Computed values

We ran PET-OMat-S (machine-learned potential) on WCo$_2$Si$_2$ [I4/mmm] and found that its enthalpy of formation is -0.19 eV/atom.
We ran MACE-MPA-0 (machine-learned potential) on PbRh$_2$As [Pmc2$_1$] and found that its enthalpy of formation is -0.23 eV/atom.